r2SCAN on r2SCAN+rVV10 geometries run on bare Ge(100) p(2×2) surface with tilted dimers, surface Ge atom (bonded to 3 Ge, and to O of the adsorbate; 0.6 Å below the adsorbate-free surface's top heavy atom) beside the adsorbed product of the step AlMe2(OiPr) → AlMe(OiPr)* + Me*, surface coverage 0.78 nm⁻² (remark: the product may have lower forms) finished: Bader charge of Ge (ground state) = 0.34 e, Bader charge of Ge (with the core hole, counting its charge) = 0.15 e
r²SCAN run on an extra Ge atom in amorphous Zr2Al2O7, charge 0, mean over cells' lowest sites (remark: a learned potential made the glass) finished: Bader charge of Ge = 0.48 e, net spin moment = 0.0 μB